DFT results

* diamond (carbon), pair made of a substitutional Al dopant and a substitutional N dopant, charge +1, spin 1/2, about Cs symmetry, nucleus: C with 4 C at 1.52 to 1.55 Å, 2.36 Å from the atom with the most spin, mean of 2 alike, the higher in isotropic coupling's size of 2 such: HSE06 (remark: probably depends on the cell's size) ¹³C hyperfine tensor eigenvalue with the smallest absolute value 4.25 MHz, A(¹³C) principal value (second largest in magnitude) 4.49 MHz, largest-magnitude principal value of the ¹³C hyperfine tensor 14.8 MHz, core-polarization correction to the ¹³C Fermi-contact hyperfine coupling -3.70 MHz
* SiF$_3$CH$_3$ adsorbed on the TiSi$_2$ (131) facet terminated by silicon and titanium (C54 structure, a axis shortest, c axis longest): detailed balance with unit sticking on optB88-vdW//rev-vdW-DF2 (remark: the same calculation in rev-vdW-DF2 missed its lab check on binding energies) log₁₀ of the desorption rate coefficient in s⁻¹ at 200 °C 7.3, log₁₀ of the desorption rate coefficient in s⁻¹ at 300 °C 8.7, log₁₀ of the desorption rate coefficient in s⁻¹ at 400 °C 9.7
* a-InGaZnO$_4$ (cooling rate 3 K/ps), In atom (neighbours O at 2.11, 2.14, 2.18 and 2.27 Å; H at 1.76 Å; nearest metal Zn at 2.91 Å; 1.76 Å from the defect) at an O vacancy holding two H (charge 0; as two H on metals; the missing O was bonded to 2 In and 2 Zn; nearest metals In at 2.0 Å, Zn at 2.0 Å, Zn at 2.2 Å, In at 2.7 Å and Ga at 3.3 Å): HSE06 ΔSCF on r2SCAN geometries (remark: not checked against measurements; a learned potential made the glass) In 3d core-level binding energy shift relative to the In average in the defect-free film -0.10 eV
* hafnium(IV) silicate in I4$_1$/amd, pair made of Si-site B and Si on the Hf site, charge-state-specific ground-state geometry: HSE06 (remark: the supercell may bias an open shell's anisotropy; not checked against measurements) ε(-1/-2) − E$_{VBM}$ at ΔV/V = -1.5% (hydrostatic) 6.042 eV, ε(-1/-2) − E$_{VBM}$ at ΔV/V = +1.5% (hydrostatic) 5.533 eV, defect level E(-1/-2) − E$_v$, (001) biaxial strain of -2% 6.502 eV, defect level E(-1/-2) − E$_v$, (001) biaxial strain of +2% 5.128 eV, Fermi level above E$_V$ at which the stable charge state changes between -1 and -2, for the lowest-energy defect orientation at -1% strain under uniaxial stress along [100] 5.952 eV, Fermi level above E$_V$ at which the stable charge state changes between -1 and -2, for the lowest-energy defect orientation at +1% strain under uniaxial stress along [100] 5.650 eV
* *CH$_3$CH$_2$CH$_2$CH$_3$ → *CH$_3$CH$_2$CH$_2$CH$_2$ + *H on the Co/Si-terminated CoSi$_2$(110) facet: RPBE//rev-vdW-DF2 E$_{TS}$ − E(gas-phase reactant) 1.37 eV
* (100) face of Si$_{0.5}$Ge$_{0.5}$ with a dimer reconstruction of 2×1 periodicity and one chemisorbed hydrogen per dimer atom, recoil ejection of SiH from the surface, kick 50° from the outward normal at a random open azimuth to the group SiH as a whole, which has 3 Si-Ge bonds to the surface and whose Si lies 1.47 Å below the highest atom, 1.22 nm² cell at 0 K, one trajectory after a recoil of 8.626 eV, the departing fragment being the kicked atoms with any ligands that hung on them, less any that have broken away: r2SCAN molecular dynamics Δz of the departing fragment at 144.02 fs 3.51 Å
* non-crystalline In-Ga oxide of metal composition In:Ga = 1:5, O atom (of those within 4 Å) whose 1s level changes most at an O vacancy holding one H (charge +1): r2SCAN (remark: such values missed their lab check; a learned potential made the glass; some sites aren't minima in HSE06; some sites include a lasting rearrangement of the glass) mean absolute nuclear quadrupole coupling constant C_Q of oxygen-17 across 24 sites 5.27 MHz, smallest magnitude of C_Q = e²qQ/h for ¹⁷O among 24 sites 1.78 MHz, maximum absolute nuclear quadrupole coupling constant C_Q of oxygen-17 among 24 sites 6.83 MHz, standard deviation (1σ) of the magnitude of the ¹⁷O quadrupolar coupling constant C_Q over 24 sites 1.28 MHz, ⟨abs(C_Q)⟩ of ¹⁷O over 11 sites bonded to 3 Ga 5.48 MHz, ¹⁷O C_Q magnitude (mean of the 10 sites with 1 In and 2 Ga neighbors) 5.77 MHz
* wurtzite gallium mononitride, pair made of Ga-site Zn and a Ga-site vacancy, total spin moment of 2 μB in the 0 charge state and 3 μB in the -1 charge state, with a metastable structure in the 0 charge state: HISS (remark: the same atoms are lower as another defect; may be a broken-symmetry spin state; the spin is unsure; such values missed their lab check) vertical PL energy, conduction band electron captured by the defect at q = 0 1.80 eV, vertical optical ionization energy, electron to the conduction band, initial charge state -1 3.17 eV, vertical luminescence energy for valence-band hole capture, initial defect charge -1 0.89 eV, vertical absorption energy for exciting a valence band electron to the defect at charge 0 2.26 eV
* polar orthorhombic (Pca21) Hf0.5Zr0.5O2 with Al on 6.25% of the cation sites and F on 3.12% of the anion sites, stress-free, one quasi-random Hf15Zr15Al2O62F2 cell: PBEsol (remark: not checked against measurements) Hill-averaged bulk modulus 197 GPa, Hill average of the shear modulus, μ$_H$ 99 GPa
* single Sc-for-Co substitution 0.9 Å under the mixed Co–Si termination of CoSi(100), scandium relaxes away from the ideal site: rev-vdW-DF2 (remark: this method missed its lab check on pure metals; the clean slab may be magnetic) substitution energy of Sc for Co relative to solid Sc and ferromagnetic bulk Co -0.41 eV
* m-zirconium(IV) oxide, Zr-site Ag, M$_{tot}$ = 1 μ_B at q = -2, M$_{tot}$ = 0 μ_B at q = -3: DD-r2SCAN (2-/3-) defect level above the top of the valence band 3.17 eV, (2-/3-) defect level below the bottom of the conduction band 2.84 eV
* (2×1)-reconstructed Si(100) surface with each dimer atom capped by a single H, band of the symmetric Mo-O stretch of O bonded to Mo (one mode per cell) at the reacting site after the step Si-H* + MoO2Cl2 → Si-MoO2Cl* + HCl, slab model with a cell area of 1.2 nm²: PBEsol (remark: not checked against measurements; another conformer than in r2SCAN+rVV10; the product may have lower forms; rough, from few k-points) IR intensity per cell summed over both in-plane directions 140 km/mol
* ligand-exchange pathway from VCl$_4$ + Zn(C$_2$H$_5$)$_2$ to V(C$_2$H$_5$)Cl$_3$ + Zn(C$_2$H$_5$)Cl in the gas phase: ωB97X-D3(BJ) new V–C bond length in the first product 1.96 Å, Mayer's bond order for the new vanadium-carbon bond in the first-listed product 1.10, Hirshfeld partial charge on the V atom of the first product 0.33 e, d(Zn–Cl) of the new bond in the second product 2.11 Å, MBO of the newly formed Zn–Cl bond in product 2 1.02, partial atomic charge of zinc in the second product (Hirshfeld method) 0.50 e
* β-Ga2O3 in C2/m, Be on Ga's site next to Zr on Ga's site, charge 0, on the Ga site with 4 O at 1.84 to 1.87 Å and the Ga site with 6 O at 1.94 to 2.08 Å, atom: Zr with 6 O at 1.97 to 2.30 Å, part of the defect: PBEsol ΔSCF on r2SCAN geometries (remark: such values missed their lab check, which had only other elements) Zr 3d core-level binding energy shift relative to substitutional Zr on the Ga site in charge state +1 -0.50 eV
* diamond-cubic germanium in Fd$\bar{3}$m, pair made of a substitutional As dopant and a substitutional C dopant, M$_{tot}$ = 0 μ_B at q = +1, M$_{tot}$ = 1 μ_B at q = 0: HISS (remark: a lower electronic state was found; the pair isn't bound at some charges; from an extrapolated curve; such values missed their lab check) energy released on relaxing charge state 0 from the equilibrium geometry of charge state +1 to its own 0.66 eV
* short-circuited TiN(111)/Pca2_1-HfO$_2$(001)/TiN(111) heterostructure with each electrode terminated by its Ti plane, 8 cation planes thick, rock-salt TiN strained to fit the film, abrupt single-domain model, polarization counted from cubic fluorite, with 1/2 O added and 1/2 H added for each outermost cation at its top interface, polarized toward the top interface: spin-polarized r2SCAN+rVV10 on geometries relaxed without spin (remark: the same calculation in HSE06 missed its lab check) electron Schottky barrier height with polarization pointing away from the interface 1.07 eV, n-type SBH (polarization into the interface) 1.11 eV, hole Schottky barrier height with polarization pointing away from the interface 3.90 eV, Schottky barrier for holes Φ$_{Bp}$ (P toward the contact) 3.86 eV